PBEsol+U+V gives thortveitite-type Cr<sub>2</sub>P<sub>2</sub>O<sub>7</sub> a fraction of d character at the top of the valence band in PBEsol+U+V of 42 %, an average linear-response Hubbard U of 7.29 eV and an average intersite interaction V with the ligands from linear-response theory of 1.40 eV.